DFT results

[DFT (r2SCAN)] indium phosphide, Ni(In) defect, minimum-energy configuration at every charge state: ΔV_rel (q = -1, E_F = E_V) = -19.5 Å^3, relaxation volume in charge state -1 with the Fermi level at the conduction band minimum = -33.2 Å^3, rate of change of the formation energy with equibiaxial tensile strain in (001), charge -1, Fermi level at the top of the valence band = 75 meV/%, strain derivative of the defect formation energy for uniaxial stress along [110] (tensile strain positive), charge state -1, E_F at the VBM, minimum over defect orientations = 23 meV/%, strain coefficient of the formation energy (tension positive) for uniaxial loading along [110] with free lateral relaxation, most positive over orientations, charge -1, Fermi level at E_V = 52 meV/%
[LAK ΔSCF on r2SCAN geometries] a-In-Ga-O (cation ratio In:Ga = 1:5), In atom (neighbours O at 2.14, 2.16, 2.18, 2.18, 2.21 and 2.37 Å; nearest metal Ga at 2.97 Å; 3.99 Å from the defect) at an O vacancy (charge +2; the missing O was bonded to 3 Ga; nearest metals Ga at 1.4 Å, Ga at 2.2 Å, Ga at 2.4 Å, Ga at 3.4 Å and Ga at 3.5 Å) (remark: not checked against measurements; a learned potential made the glass; the structure isn't a minimum in HSE06; includes a lasting rearrangement of the glass; without the cell's charged background, about 0.2 eV higher per unit of positive charge): In 3d chemical shift in binding energy, referenced to the average of all In sites in the defect-free film = 0.13 eV
[ωB97M-V//ωB97X-D3(BJ)] pre-reactive complex for the protonolysis reaction NiCl2 + HI → NiClI + HCl in the gas phase, S = 1 (remark: not checked against measurements): enthalpy at 298 K with respect to the infinitely separated reactants = -41.4 kJ/mol
[HSE06 on r2SCAN geometries] amorphous multicomponent oxide with In, Ga and Zn cations in a mole ratio of 3:1:1, Zn atom (bonded to 4 O; 2.09 Å from the defect) at an O vacancy (charge +2; the missing O was bonded to 3 In and 1 Zn; nearest metals Zn at 2.1 Å, In at 2.3 Å, In at 2.4 Å, In at 2.6 Å and Ga at 3.8 Å) (remark: such values missed their lab check; a learned potential made the glass): C_Q(⁶⁷Zn) = -29.7 MHz
[DFT (r2SCAN)] amorphous multicomponent oxide with In, Ga and Zn cations in a mole ratio of 1:3:2, O atom (bonded to 1 In and 2 Ga; 3.05 Å from the defect) at interstitial H (charge -1; as a hydroxyl; nearest metals Ga at 2.4 Å, Ga at 2.7 Å, Ga at 2.7 Å, In at 2.7 Å and In at 2.8 Å) (remark: not checked against measurements; a learned potential made the glass; metals trap two of the electrons, and in HSE06 such forms are almost never as stable as charge +1; without the cell's charged background, about 0.2 eV higher per unit of positive charge; with the core hole its sign may differ): initial-state O 1s core-level binding energy shift relative to the O average in the defect-free film = 0.06 eV, initial-state oxygen 1s core-electron binding energy minus that of the same atom without the defect = 0.07 eV
[DFT (r2SCAN)] As substituting for Si at the Σ3 (112)[1-10] symmetric tilt grain boundary in diamond-cubic Si, most stable site, charge 0, one solute atom per 1.45 nm² (remark: a carrier is delocalized, so it depends on the cell's size): nearest Si neighbor distance of the As solute = 2.36 Å, Bader partial charge of the As impurity atom = -1.29 e, Hirshfeld spin moment of the As solute = 0.01 μ_B, site volume of the As solute from Voronoi tessellation = 20.0 Å^3
[harmonic transition-state theory on rev-vdW-DF2] cyclo[C(CHC)CHCHCHCH]* -> cyclo[C(CHC)CCHCHCH]* + H* on Al-terminated Ni2Al3(10-11) (remark: this method missed its lab check on barriers): log10 of the forward rate constant in s⁻¹ at 200 °C = 0.0, log10 of the forward rate constant in s⁻¹ at 300 °C = 2.4, log10 of the forward rate constant in s⁻¹ at 400 °C = 4.0, log10 k_b (s⁻¹ per site, unit coverages) at 300 °C = 3.2
[HSE06 (partly with r2SCAN force constants) + T-matrix and Boltzmann transport] monoclinic gallium(III) oxide, Fe(i) defect, 1 × 10^20 defects per cm^3, each with charge +3 and 5 unpaired electrons, no scattering by free carriers, mean over crystal directions (remark: the same calculation in r2SCAN missed its lab check on dopants that give free carriers; the defect's scattering is probably a little low; leaves out scattering by the defect's spin or reorientation; rough, as a distortion around the defect is nearly unstable): phononic thermal conductivity k_ph at 200 K = 14.9 W/(m·K), phononic thermal conductivity k_ph at 400 K = 8.41 W/(m·K), phononic thermal conductivity k_ph at 600 K = 6.07 W/(m·K)